According to r2SCAN+rVV10, RbMgInAs₂ (#12) has an average electron effective mass of 0.17 m_e. According to r2SCAN meta-GGA, RbLiGeF₆ (#149) has an average electron effective mass of 0.68 m_e. According to r2SCAN meta-GGA, KBa₂PuO₆ (#14) has an average electron effective mass of 39.00 m_e. According to r2SCAN meta-GGA, Ra₂CeAmO₆ (#225) has an average electron effective mass of 12.00 m_e. According to r2SCAN+rVV10, TaOCl₂ (#12) has an average electron effective mass of 0.92 m_e. At the r2SCAN meta-GGA level, rutile GeO₂ (#136) shows an average electron effective mass of 0.27 m_e. At the r2SCAN+U level, Rb₂InWF₆ (#225) shows an average electron effective mass of 1.70 m_e. According to r2SCAN+rVV10, C₁₇H₁₆O₅ (#2) has an average electron effective mass of 42.00 m_e.